First-principles data

At the SCAN level, CaAs₂O₆ (space group P3̄1m, #162) shows a formation energy of -1.96 eV/atom.

According to r2SCAN+rVV10, Li₃BiO₃ (space group R3̄, #148) has a formation energy of -1.75 eV/atom.

At the r2SCAN level, SmYGe₂ (space group Pmn2₁, #31) shows a formation energy of -0.97 eV/atom.

According to r2SCAN, KSc₁₇Se₂₅ (space group P1, #1) has a formation energy of -1.91 eV/atom.

At the r2SCAN level, CaBe2Ge2-type PrNi₂As₂ shows a formation energy of -0.88 eV/atom.

At the r2SCAN level, yttrium monosilicide (space group Pnma, #62) shows a formation energy of -0.90 eV/atom. In experiments on YSi (Cmcm), the formation enthalpy is -135 kJ/mol (298 K).

At the r2SCAN+D4 level, ThHf₂S₆ (space group P3̄1m, #162) shows a formation energy of -1.89 eV/atom.

According to r2SCAN, TaMoC (space group P31m) has a formation energy of -0.42 eV/atom.

At the r2SCAN+rVV10 level, Cs4Bi2O5 (space group P-1) shows a formation energy of -1.51 eV/atom.

At the r2SCAN level, TiWTc2 (space group Fm-3m) shows a formation energy of -0.45 eV/atom.

According to PBEsol, MgTiN₂ (space group R3̄m, #166) has a formation energy of -1.45 eV/atom.

At the r2SCAN level, Zr₃SiB₅ (space group Cmcm, #63) shows a formation energy of -0.90 eV/atom.